[r2SCAN+rVV10] As1 P2 Sb1 (Cm), at 300 K: κL along a = 2.6 W/(m K), lattice thermal conductivity along [010] = 23 W/(m K), κL along c = 5.3 W/(m K)
[r2SCAN and r2SCAN+rVV10] Lu1 Se2 Tl1 (R-3m): high-frequency dielectric constant = 7.57, phonon contribution to the static permittivity = 13.7, real part of the refractive index = 2.75, double refraction = 0.155, sub-gap reflectivity R = 0.218, electronic polarizability = 18.0 Å³ per formula unit
[DFT (r2SCAN)] K2O2 (Cmce), at 300 K: median phonon MFP for thermal transport = 17 nm, thermal-conductivity-weighted median phonon group velocity = 2.6 km s⁻¹, median heat-carrier lifetime = 5.8 ps
[r2SCAN+rVV10 and HSE06] C16H8O10V2 (I4122): elastic constant C11 = 45.6 GPa, elastic constant C12 = 43.9 GPa, elastic constant C13 = 22.1 GPa, elastic constant C33 = 116 GPa, elastic constant C44 = 23.0 GPa, elastic constant C66 = 6.5 GPa
[r2SCAN+U] Fe3O2(PO4)2 (P21/c): energy above the convex hull = 59 meV/atom, density = 3.76 g/cm³
[HSE06 with spin–orbit coupling] CrP2 (C2/m): intrinsic S at T = 300 K along the principal axis with the smallest σ = -1 μV/K, intrinsic S at T = 600 K along the principal axis with the smallest σ = -4 μV/K, intrinsic S at T = 900 K along the principal axis with the smallest σ = -8 μV/K
[PBEsol+U] O6 Rh1 Ru1 Sr1 (P312): effective e33 along the optimum direction = 0.34 C/m², maximum longitudinal piezoelectric strain constant = 3.9 pC/N, maximum shear piezoelectric response d_shear = 7.9 pC/N, magnitude of the piezoelectric charge constant under hydrostatic pressure = 0.0 pC/N, maximum longitudinal piezoelectric voltage coefficient = 12.7 mV m/N, (k_t²)_max = 0.2 %
[HSE06 with spin–orbit coupling] Ca5 O6 Zn1 (C2/m), hole-type charge carriers: thermoelectric power (TEP) at 900 K with doping of 1e+18 per cubic centimetre = 898 μV/K, thermoelectric power (TEP) at 900 K with doping of 1e+19 per cubic centimetre = 700 μV/K, thermoelectric power (TEP) at 900 K with doping of 1e+20 per cubic centimetre = 502 μV/K, thermoelectric power (TEP) at 900 K with doping of 1e+21 per cubic centimetre = 304 μV/K
[DFT (r2SCAN)] Nb3 O24 P6 Sc1 (R3): rms vibrational amplitude of oxygen in the c direction at 298 K = 0.117 Å, square root of the mean-square displacement (MSD) of O along an axis normal to c at 298 K = 0.112 Å
[DFT (r2SCAN)] InGaWO6 (P-31c): static relative permittivity = 29.0
[r2SCAN+U] Bi2MgMnO6 (R3), at 300 K: cubic anharmonic force as a percentage of the harmonic force at classical thermal displacements = 14, percent of heat-carrying phonon scattering due to four-phonon processes = 12, percentage contribution of tunneling to thermal conductivity = 12
[DFT (r2SCAN)] Al1 N1 O1 Sr1 (Pca21) (remark: signs depend on the cell's orientation): Pockels coefficient r33 = -1.55 pm/V, Pockels coefficient r42 = 1.20 pm/V, Pockels coefficient r23 = 0.77 pm/V, Pockels coefficient r51 = -0.55 pm/V, Pockels coefficient r13 = -0.24 pm/V